Relaxed structures from a DFT study of an As vacancy near the interface of HfO2 on GaAs(110)

They can include metastable forms and reference structures, such as a clean host or a free molecule. Learned potentials proposed many of the starting structures, and made any amorphous part.

A periodic cell (As47Ga48H4Hf39O78, charge +1), relaxed in HSE06:
216
Lattice="11.3358 0 0 0 12.0234 0 -0.0142 0.5917 27.5038" pbc="T T T"
Ga 8.207 2.3 0.114
As 1.231 0.124 0.308
As 6.894 4.398 0.29
Ga 2.803 2.07 0.425
As 1.288 4.061 0.417
Ga 8.677 10.404 0.454
Ga 8.489 6.199 0.61
As 7.314 8.351 0.64
Ga 2.639 10.168 0.579
As 1.264 8.102 0.713
Ga 2.595 6.048 0.791
Ga 5.818 0.222 2.192
As 9.786 2.206 2.195
Ga 11.317 0.257 2.398
As 4.267 2.152 2.404
Ga 11.274 4.121 2.445
Ga 5.626 4.207 2.393
As 4.285 10.277 2.374
As 4.291 6.241 2.486
Ga 5.671 8.275 2.488
As 9.922 10.283 2.543
As 9.922 6.176 2.552
Ga 11.218 8.237 2.688
Ga 8.471 2.19 4.293
As 7.032 0.208 4.36
As 1.393 0.251 4.423
Ga 2.877 2.198 4.42
As 1.427 4.192 4.392
As 7.042 4.185 4.398
Ga 2.829 10.281 4.389
Ga 2.816 6.227 4.455
Ga 8.43 6.195 4.482
As 7.062 8.235 4.491
As 1.433 8.251 4.54
Ga 8.451 10.261 4.488
As 9.88 2.22 6.328
Ga 5.632 0.216 6.382
Ga 11.306 0.231 6.439
Ga 5.633 4.214 6.403
Ga 11.314 4.215 6.368
As 9.896 6.227 6.44
As 4.196 10.254 6.43
As 4.224 2.214 6.455
As 4.232 6.226 6.453
Ga 11.304 8.239 6.501
Ga 5.618 8.255 6.463
As 9.897 10.246 6.474
Ga 8.459 2.217 8.331
As 7.044 0.214 8.4
Ga 2.779 2.212 8.431
As 1.38 4.228 8.369
As 7.067 4.236 8.386
Ga 2.803 6.228 8.44
Ga 8.455 6.258 8.417
Ga 2.758 10.257 8.429
As 1.347 0.234 8.494
As 1.381 8.22 8.496
As 7.048 8.271 8.46
Ga 8.493 10.263 8.482
Ga 5.623 4.214 10.35
Ga 11.257 4.248 10.314
As 4.2 2.215 10.425
As 9.86 2.235 10.351
As 4.213 6.236 10.443
As 9.819 6.232 10.439
Ga 5.592 8.266 10.431
As 4.144 10.248 10.45
Ga 5.592 12.219 10.38
Ga 11.299 8.2 10.496
As 9.975 10.254 10.482
Ga 0.023 0.295 10.589
Ga 8.409 2.299 12.308
As 1.341 4.292 12.268
As 7.202 12.183 12.282
Ga 8.273 6.217 12.362
Ga 2.777 6.271 12.449
Ga 2.944 2.442 12.541
As 6.878 4.184 12.457
As 1.353 8.257 12.528
As 6.961 8.265 12.458
Ga 8.609 10.124 12.48
Ga 2.704 10.33 12.45
As 1.455 0.399 12.7
Ga 4.711 3.973 13.71
Ga 6.085 11.262 14.127
As 9.944 2.311 14.193
Ga 11.204 4.476 14.182
As 9.568 6.264 14.386
Ga 11.139 8.176 14.439
Ga 5.523 8.062 14.468
As 4.03 10.15 14.469
As 4.002 6.151 14.589
Ga 11.167 12.267 14.638
As 9.818 10.225 14.672
H 8.925 2.349 15.309
O 1.062 4.919 15.455
H 6.373 8.305 15.767
O 6.614 11.133 15.874
O 0.398 7.953 16.294
O 7.386 3.604 16.398
O 0.171 0.733 16.498
Hf 8.436 5.201 16.646
Hf 1.685 6.16 16.748
Hf 4.471 11.622 16.783
O 10.003 4.087 16.925
O 5.714 1.019 17.284
O 3.116 1.076 17.308
O 8.392 8.502 17.323
O 6.583 6.129 17.383
Hf 10.395 9.143 17.372
O 3.022 4.737 17.512
Hf 7.368 10.315 17.55
Hf 10.605 2.375 17.607
O 3.302 7.334 17.566
O 2.783 10.62 17.578
O 9.267 10.879 17.818
Hf 6.827 2.456 17.874
O 5.281 10.136 17.901
O 5.156 3.674 17.961
Hf 4.714 5.756 18.046
O 8.776 1.658 18.127
Hf 1.378 12.137 18.059
O 1.217 2.46 18.22
O 0.656 5.699 18.3
Hf 3.277 2.892 18.368
O 8.88 5.972 18.492
O 0.299 10.293 18.543
Hf 3.621 9.066 18.565
Hf 7.404 7.365 18.836
O 10.546 7.985 19.056
O 11.009 0.909 19.193
O 5.238 7.562 19.215
O 7.195 11.678 19.262
O 7.324 9.251 19.487
Hf 9.217 12.053 19.519
Hf 10.639 5.943 19.621
O 10.516 3.528 19.711
O 7.166 3.203 19.802
O 2.069 0.689 19.946
O 2.13 8.957 19.939
O 4.434 2.076 20.046
O 2.368 3.738 20.049
O 4.942 5.17 20.039
O 4.147 10.343 20.277
Hf 0.806 2.421 20.426
Hf 0.121 9.207 20.383
Hf 6.201 10.48 20.632
O 7.287 6.862 20.8
O 10.036 10.65 20.917
Hf 5.535 3.421 21.037
Hf 8.829 3.463 20.965
O 8.874 1.332 21.06
O 0.662 6.394 21.101
O 9.383 5.377 21.163
Hf 3.522 0.572 21.284
Hf 5.282 6.781 21.256
O 3.324 7.063 21.475
Hf 2.297 5.165 21.561
O 5.474 12.147 21.582
O 10.07 8.114 21.667
Hf 3.113 9.155 21.803
O 5.317 8.821 21.858
O 0.202 1.314 22.077
O 0.956 3.708 22.113
O 7.253 4.361 22.162
O 4.123 4.283 22.305
O 1.115 8.98 22.252
O 7.504 10.809 22.27
O 2.93 1.872 22.614
Hf 8.187 6.299 22.596
O 3.097 11.066 22.619
Hf 9.222 9.638 22.705
O 5.96 2.324 22.768
Hf 9.724 0.96 22.897
O 9.373 3.06 22.891
Hf 0.214 7.272 23.06
O 5.926 6.528 23.18
O 7.779 8.303 23.313
O 1.815 5.93 23.385
Hf 6.296 12.28 23.397
O 10 6.08 23.599
Hf 0.998 2.442 23.749
O 10.067 11.183 23.758
Hf 5.84 8.66 23.898
O 7.946 1.147 24.038
Hf 4.257 3.058 24.018
Hf 7.628 3.207 24.032
O 3.555 8.816 23.953
O 10.253 8.635 24.166
O 5.567 10.616 24.292
O 4.648 0.966 24.509
O 7.845 5.348 24.502
O 10.76 1.477 24.623
Hf 3.456 11.415 24.596
O 1.753 12.46 24.696
O 4.038 5.061 24.832
O 2.448 3.244 24.858
O 0.211 4.255 24.872
O 5.959 3.563 25.044
Hf 5.851 5.706 25.215
O 0.877 7.303 25.165
Hf 2.051 5.283 25.282
O 0.96 9.896 25.337
Hf 9.846 5.112 25.373
Hf -0.005 11.692 25.409
O 5.733 7.647 25.553
Hf 2.545 8.561 25.671
O 8.845 3.403 25.807
Hf 10.718 8.601 26.065
O 3.422 10.326 26.327
O 3.105 6.802 26.428
O 9.73 6.812 26.557
O 9.999 10.465 26.578
H 3.873 2.62 26.793
H 6.393 8.898 26.955
As 7.017 0.741 27.5

A periodic cell (As47Ga48H4Hf39O78, net moment 1 μB), relaxed in HSE06:
216
Lattice="11.3358 0 0 0 12.0234 0 -0.0142 0.5917 27.5038" pbc="T T T"
As 7.037 0.149 -0.001
Ga 8.209 2.304 0.108
As 1.232 0.123 0.307
As 6.894 4.402 0.284
Ga 2.808 2.068 0.424
As 1.295 4.061 0.416
Ga 8.683 10.403 0.454
Ga 8.495 6.196 0.608
As 7.318 8.349 0.638
Ga 2.64 10.167 0.575
As 1.261 8.103 0.711
Ga 2.597 6.052 0.787
Ga 5.824 0.218 2.197
As 9.788 2.204 2.194
Ga 11.32 0.254 2.4
As 4.271 2.148 2.404
Ga 11.281 4.116 2.445
Ga 5.631 4.205 2.392
As 4.286 10.274 2.373
As 4.291 6.238 2.486
Ga 5.675 8.271 2.487
As 9.924 10.278 2.546
As 9.927 6.171 2.551
Ga 11.223 8.233 2.69
Ga 8.475 2.184 4.296
As 1.395 0.243 4.425
As 7.034 0.201 4.365
Ga 2.883 2.19 4.424
As 1.431 4.184 4.394
As 7.042 4.179 4.399
Ga 2.834 10.274 4.396
Ga 2.821 6.221 4.462
Ga 8.434 6.187 4.484
As 1.435 8.244 4.545
As 7.064 8.228 4.489
Ga 8.455 10.254 4.497
As 9.883 2.208 6.33
Ga 5.639 0.204 6.395
Ga 11.31 0.219 6.447
Ga 5.635 4.204 6.412
Ga 11.317 4.205 6.374
As 9.898 6.216 6.441
As 4.198 10.243 6.436
As 4.226 2.202 6.457
As 4.232 6.218 6.462
Ga 5.624 8.246 6.468
Ga 11.307 8.23 6.511
As 9.897 10.236 6.485
Ga 8.468 2.199 8.343
As 7.048 0.199 8.411
Ga 2.779 2.195 8.438
As 1.382 4.213 8.372
As 7.07 4.218 8.391
Ga 8.456 6.242 8.422
Ga 2.765 10.241 8.447
As 1.347 0.216 8.499
Ga 2.799 6.218 8.456
As 1.373 8.211 8.509
As 7.052 8.258 8.46
Ga 8.503 10.25 8.509
Ga 11.263 4.231 10.324
As 4.199 2.196 10.424
As 9.874 2.213 10.356
Ga 5.618 4.197 10.356
As 9.822 6.211 10.438
Ga 5.59 8.255 10.433
Ga 5.6 12.204 10.402
As 4.21 6.221 10.453
Ga 11.284 8.193 10.517
As 4.143 10.235 10.463
As 9.947 10.246 10.533
Ga 0.03 0.265 10.607
Ga 8.379 2.241 12.284
As 1.349 4.265 12.275
As 7.141 12.16 12.341
Ga 8.262 6.192 12.352
As 6.961 8.233 12.443
As 6.879 4.15 12.453
Ga 2.79 6.241 12.485
As 1.362 8.229 12.53
Ga 8.534 10.127 12.533
Ga 2.744 10.285 12.514
Ga 2.96 2.413 12.558
As 1.48 0.364 12.705
Ga 4.716 3.921 13.726
As 9.931 2.295 14.173
Ga 11.196 4.462 14.175
Ga 5.801 11.767 14.273
As 9.565 6.255 14.372
Ga 11.141 8.17 14.431
Ga 5.546 8.073 14.451
As 4.067 10.049 14.497
As 4.048 6.115 14.605
Ga 11.171 12.262 14.622
As 9.825 10.216 14.676
H 8.924 2.32 15.301
O 1.043 4.916 15.459
H 6.447 8.241 15.728
O 6.635 11.191 15.891
O 0.392 7.95 16.291
O 7.376 3.611 16.384
O 0.166 0.744 16.488
Hf 8.425 5.207 16.631
Hf 1.686 6.169 16.729
Hf 4.48 11.691 16.753
O 9.991 4.093 16.922
O 3.096 1.122 17.278
O 8.39 8.514 17.315
O 6.582 6.135 17.386
Hf 10.383 9.158 17.356
O 5.692 1.017 17.471
O 3.018 4.748 17.514
Hf 7.347 10.343 17.515
Hf 10.603 2.38 17.588
O 3.299 7.351 17.561
O 2.778 10.662 17.568
O 9.264 10.888 17.813
Hf 6.832 2.48 17.889
O 5.283 10.135 17.872
O 5.158 3.698 17.97
Hf 4.708 5.777 18.037
Hf 1.381 12.158 18.042
O 8.776 1.672 18.13
O 1.209 2.484 18.215
O 0.662 5.718 18.292
Hf 3.282 2.906 18.359
O 8.882 5.982 18.48
Hf 3.621 9.105 18.526
O 0.293 10.307 18.538
Hf 7.411 7.383 18.821
O 10.544 7.994 19.049
O 11.01 0.925 19.185
O 5.24 7.572 19.208
O 7.209 11.682 19.273
O 7.329 9.252 19.503
Hf 9.221 12.054 19.504
Hf 10.638 5.95 19.604
O 10.514 3.547 19.711
O 7.167 3.228 19.805
O 2.075 0.71 19.933
O 2.133 8.975 19.927
O 2.361 3.752 20.043
O 4.914 5.185 20.047
O 4.426 2.104 20.067
O 4.149 10.361 20.259
Hf 0.803 2.434 20.41
Hf 0.122 9.219 20.364
Hf 6.205 10.494 20.612
O 7.287 6.86 20.79
O 10.041 10.662 20.918
Hf 5.531 3.444 21.041
Hf 8.835 3.472 20.961
O 8.878 1.343 21.054
O 0.661 6.396 21.096
O 9.383 5.387 21.158
Hf 5.282 6.81 21.232
Hf 3.523 0.584 21.274
O 3.322 7.076 21.479
Hf 2.303 5.174 21.551
O 5.472 12.155 21.582
O 10.068 8.121 21.66
Hf 3.111 9.168 21.779
O 5.31 8.839 21.853
O 0.204 1.32 22.067
O 0.962 3.715 22.11
O 7.257 4.367 22.166
O 1.114 8.987 22.242
O 4.112 4.275 22.316
O 7.507 10.822 22.268
O 2.928 1.869 22.624
Hf 8.186 6.307 22.584
O 3.095 11.073 22.607
Hf 9.222 9.647 22.692
O 5.962 2.332 22.769
Hf 9.727 0.966 22.884
O 9.378 3.066 22.889
Hf 0.214 7.279 23.045
O 5.921 6.537 23.167
O 7.776 8.312 23.303
O 1.816 5.938 23.38
Hf 6.301 12.284 23.389
O 10 6.089 23.592
Hf 1.004 2.444 23.735
O 10.07 11.19 23.753
Hf 5.839 8.667 23.887
O 7.95 1.153 24.033
Hf 4.255 3.055 24.021
Hf 7.627 3.211 24.023
O 3.553 8.839 23.952
O 10.249 8.642 24.159
O 5.574 10.621 24.292
O 4.65 0.964 24.508
O 7.844 5.356 24.496
O 10.767 1.482 24.614
Hf 3.461 11.408 24.583
O 1.757 12.453 24.696
O 4.037 5.063 24.833
O 2.445 3.247 24.859
O 0.21 4.264 24.868
O 5.961 3.569 25.042
Hf 5.851 5.713 25.198
O 0.874 7.309 25.159
Hf 2.048 5.288 25.272
O 0.956 9.897 25.335
Hf 9.844 5.119 25.362
Hf -0.005 11.698 25.4
O 5.732 7.653 25.543
Hf 2.542 8.566 25.663
O 8.845 3.409 25.804
Hf 10.716 8.604 26.054
O 3.419 10.329 26.324
O 3.101 6.808 26.424
O 9.731 6.813 26.553
O 9.998 10.47 26.575
H 3.876 2.615 26.79
H 6.402 8.891 26.948

A periodic cell (As47Ga48H4Hf39O78, net moment 1 μB), relaxed in HSE06:
216
Lattice="11.3358 0 0 0 12.0234 0 -0.0142 0.5917 27.5038" pbc="T T T"
As 7.044 0.146 0.003
Ga 8.215 2.305 0.086
As 1.233 0.114 0.327
As 6.901 4.4 0.286
Ga 2.801 2.063 0.424
As 1.287 4.054 0.392
Ga 8.698 10.399 0.445
Ga 8.507 6.195 0.596
Ga 2.643 10.158 0.594
As 1.264 8.089 0.712
As 7.329 8.35 0.65
Ga 2.599 6.037 0.78
Ga 5.825 0.224 2.2
As 9.786 2.208 2.192
Ga 11.314 0.258 2.411
As 4.268 2.152 2.407
Ga 11.286 4.118 2.435
Ga 5.631 4.208 2.392
As 4.289 10.276 2.389
As 4.289 6.239 2.485
Ga 5.677 8.272 2.495
As 9.924 10.28 2.549
As 9.927 6.172 2.552
Ga 11.224 8.234 2.691
Ga 8.473 2.192 4.293
As 7.03 0.21 4.374
As 1.392 0.252 4.435
Ga 2.881 2.2 4.429
As 1.427 4.193 4.394
As 7.038 4.186 4.405
Ga 2.83 10.282 4.406
Ga 2.817 6.229 4.46
Ga 8.432 6.193 4.486
As 7.061 8.233 4.501
Ga 8.45 10.261 4.497
As 1.431 8.252 4.552
As 9.874 2.221 6.331
Ga 5.632 0.218 6.406
Ga 5.628 4.218 6.417
Ga 11.309 4.217 6.374
As 4.191 10.256 6.45
Ga 11.302 0.232 6.454
As 4.219 2.216 6.468
As 4.224 6.232 6.464
As 9.888 6.229 6.452
Ga 11.297 8.244 6.517
Ga 5.617 8.259 6.476
As 9.886 10.25 6.492
Ga 8.455 2.218 8.341
As 7.032 0.219 8.432
Ga 2.769 2.211 8.448
As 1.373 4.231 8.375
As 7.056 4.237 8.403
Ga 8.444 6.262 8.435
As 1.335 0.232 8.511
Ga 2.786 6.238 8.452
As 1.36 8.231 8.52
As 7.037 8.278 8.476
Ga 2.755 10.259 8.459
Ga 8.489 10.27 8.514
As 9.866 2.243 10.346
Ga 11.251 4.263 10.323
As 4.178 2.214 10.445
Ga 5.597 4.216 10.366
Ga 5.574 8.273 10.449
Ga 5.584 12.222 10.43
As 4.192 6.243 10.451
As 9.807 6.24 10.457
Ga 11.271 8.224 10.53
As 4.123 10.254 10.486
As 9.929 10.274 10.542
Ga 0.013 0.292 10.616
Ga 8.364 2.263 12.259
As 1.321 4.308 12.284
Ga 8.251 6.201 12.378
As 7.135 12.184 12.368
As 6.858 4.169 12.463
Ga 2.774 6.285 12.477
As 6.947 8.246 12.463
Ga 8.516 10.136 12.541
Ga 2.721 10.335 12.537
Ga 2.921 2.452 12.569
As 1.337 8.266 12.557
As 1.436 0.398 12.731
Ga 4.685 3.965 13.735
As 9.88 2.296 14.166
Ga 11.16 4.443 14.186
Ga 5.777 11.977 14.326
As 9.517 6.222 14.425
Ga 11.118 8.122 14.463
Ga 5.53 8.156 14.472
As 4.104 10.168 14.495
As 4.025 6.185 14.6
Ga 11.11 12.263 14.647
As 9.784 10.197 14.699
H 8.853 2.342 15.273
O 1.029 4.824 15.477
H 6.422 8.402 15.766
O 6.551 11.549 16.086
O 0.408 7.869 16.296
O 0.075 0.72 16.511
O 7.26 3.526 16.587
Hf 8.358 5.126 16.692
Hf 1.748 6.056 16.721
Hf 4.406 11.706 16.792
O 9.948 4.048 16.923
O 2.878 1.031 17.08
O 8.386 8.491 17.293
Hf 10.388 9.096 17.344
O 3.203 4.585 17.382
O 6.548 6.127 17.443
Hf 7.35 10.351 17.482
O 5.176 1.349 17.621
Hf 10.627 2.367 17.621
O 2.782 10.61 17.595
O 3.289 7.263 17.664
O 9.262 10.838 17.845
O 5.288 10.153 17.887
Hf 6.831 2.313 18.046
Hf 1.329 12.096 18.037
O 8.797 1.616 18.126
O 1.243 2.454 18.223
Hf 4.709 5.746 18.158
Hf 3.404 2.722 18.289
O 0.765 5.609 18.308
O 5.278 3.737 18.503
O 8.881 5.957 18.476
O 0.294 10.233 18.51
Hf 3.639 9.071 18.56
Hf 7.441 7.411 18.818
O 10.547 7.925 19.022
O 11.015 0.887 19.201
O 5.288 7.633 19.227
O 7.151 11.794 19.166
O 7.383 9.321 19.474
Hf 9.234 12.023 19.521
Hf 10.684 5.889 19.576
O 10.551 3.526 19.697
O 2.116 0.677 19.89
O 7.254 3.1 19.89
O 2.145 8.961 19.94
O 2.476 3.704 19.987
O 4.432 2.007 20.151
O 4.701 5.34 20.201
O 4.142 10.356 20.264
Hf 0.881 2.44 20.383
Hf 0.133 9.142 20.353
Hf 6.201 10.532 20.576
O 7.32 6.875 20.777
Hf 5.485 3.5 20.893
O 10.083 10.609 20.891
Hf 8.894 3.459 21
O 0.709 6.415 21.041
O 8.937 1.314 21.07
O 9.435 5.386 21.139
Hf 3.508 0.556 21.304
Hf 5.328 6.935 21.279
Hf 2.415 5.179 21.481
O 3.357 7.148 21.571
O 5.459 12.121 21.599
O 10.07 8.085 21.658
Hf 3.104 9.188 21.811
O 5.348 8.924 21.882
O 1.036 3.742 22.046
O 0.24 1.346 22.051
O 7.299 4.398 22.142
O 1.112 8.983 22.246
O 7.555 10.851 22.2
O 4.117 4.216 22.317
O 2.908 1.849 22.643
Hf 8.234 6.316 22.571
O 6.002 2.351 22.716
Hf 9.256 9.648 22.676
O 3.102 11.067 22.658
Hf 9.775 0.97 22.906
O 9.429 3.077 22.913
Hf 0.251 7.245 23.023
O 5.955 6.567 23.174
O 1.856 5.914 23.331
O 7.8 8.335 23.297
Hf 6.342 12.308 23.366
O 10.033 6.073 23.582
Hf 1.044 2.481 23.702
O 10.107 11.186 23.747
Hf 5.879 8.698 23.925
O 7.987 1.174 24.022
Hf 4.295 3.046 23.993
Hf 7.624 3.229 23.975
O 3.601 8.871 23.99
O 10.279 8.627 24.141
O 5.654 10.648 24.32
O 4.698 0.973 24.488
O 7.872 5.361 24.483
O 10.833 1.481 24.611
Hf 3.519 11.408 24.618
O 2.486 3.254 24.847
O 0.247 4.263 24.831
O 4.075 5.078 24.808
O 1.815 12.43 24.752
O 5.989 3.571 25.036
O 0.914 7.294 25.132
Hf 2.088 5.296 25.234
Hf 5.883 5.717 25.198
O 0.976 9.882 25.344
Hf 9.875 5.099 25.355
Hf 0.044 11.699 25.41
O 5.777 7.656 25.561
Hf 2.563 8.567 25.68
O 8.866 3.41 25.801
Hf 10.733 8.598 26.033
O 3.125 6.802 26.424
O 3.445 10.325 26.356
O 9.748 6.803 26.542
O 10.014 10.457 26.568
H 3.877 2.591 26.8
H 6.4 8.904 26.971

A periodic cell (As47Ga48H4Hf39O78, charge -1), relaxed in HSE06:
216
Lattice="11.3358 0 0 0 12.0234 0 -0.0142 0.5917 27.5038" pbc="T T T"
Ga 8.219 2.306 0.067
As 1.236 0.109 0.335
As 6.899 4.397 0.272
Ga 2.805 2.057 0.423
As 1.297 4.049 0.388
Ga 8.706 10.391 0.439
Ga 8.508 6.186 0.582
As 7.33 8.346 0.643
Ga 2.646 10.15 0.59
As 1.269 8.079 0.717
Ga 2.607 6.03 0.778
Ga 5.827 0.222 2.191
As 9.782 2.209 2.182
Ga 11.309 0.257 2.411
As 4.269 2.152 2.404
Ga 11.286 4.117 2.424
Ga 5.633 4.208 2.382
As 4.287 10.275 2.386
As 4.29 6.239 2.486
As 9.923 6.17 2.544
Ga 5.676 8.272 2.487
As 9.921 10.276 2.55
Ga 11.223 8.23 2.69
Ga 8.467 2.195 4.283
As 7.024 0.211 4.366
As 1.384 0.255 4.434
Ga 2.875 2.203 4.42
As 1.419 4.196 4.386
As 7.03 4.188 4.4
Ga 2.823 10.284 4.403
Ga 2.811 6.232 4.459
Ga 8.426 6.195 4.48
As 7.054 8.235 4.494
Ga 8.444 10.262 4.497
As 1.421 8.254 4.556
As 9.863 2.226 6.319
Ga 5.62 0.222 6.398
Ga 5.617 4.226 6.415
Ga 11.296 4.225 6.364
As 9.873 6.235 6.45
As 4.177 10.261 6.447
Ga 11.289 0.235 6.453
As 4.207 2.222 6.457
As 4.209 6.241 6.465
Ga 5.606 8.265 6.469
Ga 11.283 8.25 6.524
As 9.871 10.255 6.495
Ga 8.441 2.224 8.329
As 7.014 0.228 8.42
Ga 2.743 2.217 8.428
As 1.355 4.243 8.36
As 7.041 4.245 8.4
Ga 8.427 6.275 8.439
As 1.316 0.233 8.506
Ga 2.762 6.253 8.456
As 1.328 8.246 8.536
As 7.019 8.288 8.467
Ga 2.74 10.263 8.463
Ga 8.472 10.281 8.525
As 9.861 2.251 10.32
Ga 11.223 4.282 10.304
As 4.146 2.22 10.412
Ga 5.565 4.224 10.359
Ga 5.547 8.286 10.439
Ga 5.566 12.233 10.42
As 4.162 6.254 10.452
As 9.787 6.259 10.462
As 4.099 10.266 10.487
Ga -0.005 0.292 10.618
Ga 11.243 8.259 10.566
As 9.871 10.301 10.579
Ga 8.329 2.227 12.204
As 1.273 4.33 12.268
As 6.838 4.152 12.443
Ga 8.219 6.199 12.385
As 6.915 8.241 12.442
As 7.009 12.228 12.417
Ga 2.867 2.477 12.524
Ga 2.741 6.292 12.489
As 1.325 8.295 12.587
Ga 8.408 10.185 12.573
Ga 2.771 10.357 12.61
As 1.422 0.396 12.728
Ga 4.663 3.904 13.72
As 9.843 2.282 14.128
Ga 11.111 4.434 14.178
Ga 5.463 0.676 14.284
As 9.455 6.195 14.452
Ga 11.063 8.108 14.468
Ga 5.503 8.177 14.456
As 4.256 10.291 14.486
As 4.016 6.161 14.581
Ga 11.082 12.259 14.638
As 9.727 10.208 14.709
H 8.801 2.327 15.22
O 0.999 4.825 15.449
H 6.466 8.287 15.7
O 0.392 7.865 16.28
O 0.065 0.692 16.504
O 7.227 3.38 16.644
O 6.674 12.109 16.641
Hf 8.295 5.004 16.712
Hf 1.753 6.034 16.697
Hf 4.459 11.805 16.791
O 9.932 3.989 16.903
O 2.856 1.072 16.971
O 8.383 8.514 17.289
Hf 10.385 9.087 17.342
O 3.194 4.569 17.365
O 6.537 6.084 17.419
Hf 10.632 2.33 17.618
Hf 7.354 10.456 17.564
O 2.84 10.666 17.621
O 3.283 7.254 17.654
O 5.32 10.079 17.694
O 9.303 10.811 17.915
O 4.964 1.278 18.042
Hf 6.837 1.998 17.984
Hf 1.378 12.104 18
Hf 4.697 5.709 18.14
O 8.859 1.528 18.157
O 1.236 2.443 18.215
Hf 3.386 2.703 18.335
O 0.739 5.592 18.272
O 5.26 3.714 18.548
O 8.863 5.921 18.45
Hf 3.691 9.075 18.507
O 0.335 10.198 18.503
Hf 7.438 7.415 18.748
O 10.537 7.904 19.014
O 11.077 0.855 19.229
O 5.302 7.62 19.196
O 7.197 11.803 19.278
O 7.345 9.333 19.459
Hf 10.676 5.874 19.553
Hf 9.32 11.991 19.567
O 10.545 3.493 19.684
O 2.188 0.723 19.849
O 7.262 2.939 19.832
O 2.192 8.96 19.925
O 2.429 3.735 19.974
O 4.659 5.362 20.194
O 4.225 10.324 20.22
O 4.376 2.092 20.315
Hf 0.178 9.098 20.327
Hf 0.878 2.438 20.382
O 7.341 6.887 20.736
Hf 6.25 10.527 20.655
Hf 5.537 3.544 20.817
O 10.139 10.564 20.913
Hf 8.871 3.409 20.953
O 0.725 6.416 21.013
O 8.985 1.285 21.099
O 9.441 5.345 21.111
Hf 5.353 6.945 21.248
Hf 3.522 0.575 21.321
Hf 2.449 5.175 21.471
O 3.385 7.153 21.588
O 5.461 12.108 21.647
O 10.079 8.05 21.661
Hf 3.131 9.184 21.782
O 5.372 8.921 21.895
O 0.268 1.338 22.065
O 1.058 3.737 22.054
O 7.291 4.389 22.065
O 1.137 8.965 22.231
O 4.142 4.207 22.302
O 7.597 10.851 22.255
Hf 8.264 6.311 22.52
O 3.113 11.052 22.646
O 2.913 1.836 22.695
O 6.051 2.338 22.746
Hf 9.301 9.634 22.686
Hf 9.8 0.977 22.94
O 9.422 3.079 22.891
Hf 0.273 7.23 23.007
O 5.981 6.565 23.148
O 1.871 5.908 23.322
O 7.83 8.325 23.286
Hf 6.367 12.317 23.404
O 10.052 6.062 23.558
Hf 1.075 2.486 23.703
O 10.143 11.183 23.761
Hf 7.625 3.224 23.943
Hf 5.912 8.691 23.923
Hf 4.315 3.046 23.97
O 3.623 8.88 23.998
O 8.02 1.174 24.06
O 10.311 8.614 24.141
O 5.679 10.636 24.338
O 7.888 5.342 24.431
O 4.713 0.961 24.501
O 10.869 1.487 24.629
Hf 3.545 11.382 24.609
O 0.266 4.264 24.831
O 4.092 5.09 24.783
O 1.841 12.397 24.775
O 2.513 3.259 24.858
O 6.003 3.575 25.035
O 0.933 7.281 25.132
Hf 2.107 5.297 25.226
Hf 5.904 5.709 25.163
Hf 9.884 5.093 25.33
O 0.987 9.865 25.356
Hf 0.07 11.692 25.418
O 5.807 7.643 25.553
Hf 2.58 8.559 25.674
O 8.876 3.415 25.799
Hf 10.751 8.586 26.036
O 3.143 6.798 26.428
O 3.456 10.314 26.362
O 9.75 6.79 26.528
O 10.024 10.44 26.572
H 3.883 2.575 26.807
H 6.404 8.908 26.963
As 7.038 0.734 27.5
